At the rev-vdW-DF2 level, HgS (space group #62) shows a net magnetic moment μ of 0.00 Bohr magnetons per atom.
According to r²SCAN, NdB3C3 (space group R-3c) (remark: 4f moments left out) has a net magnetic moment μ of 0.00 Bohr magnetons per atom.
According to HSEsol, Mg₃Cd₄Zn₈SnSe₁₆ (space group #115) has a net magnetic moment μ of 0.00 Bohr magnetons per atom.
According to r²SCAN, hexagonal Laves phase CeOs₂ has a net magnetic moment μ of 0.00 Bohr magnetons per atom.
At the r²SCAN level, Mg₃In₂P₄ (space group #112) shows a net magnetic moment μ of 0.00 Bohr magnetons per atom.
At the rev-vdW-DF2 level, Sb₂SiTe₄ (space group #166) shows a net magnetic moment μ of 0.00 Bohr magnetons per atom.
At the HSE level, Li₄Ti₅O₁₂ (space group #74) shows a net magnetic moment μ of 0.00 Bohr magnetons per atom.
According to r²SCAN, SeO2 (space group Ama2) has a net magnetic moment μ of 0.00 Bohr magnetons per atom.
According to r2SCAN+rVV10, Ba₂SiTe₄ (space group #11) has a net magnetic moment μ of 0.00 Bohr magnetons per atom.
At the HSE level, MgFeGe₂O₆ (space group #146) shows a net magnetic moment μ of 0.00 Bohr magnetons per atom.
According to r2SCAN+rVV10, Ba2CBi (space group C2) has a net magnetic moment μ of 0.00 Bohr magnetons per atom.
At the r²SCAN level, In₄SnSe₂S₆ (space group #8) shows a net magnetic moment μ of 0.00 Bohr magnetons per atom.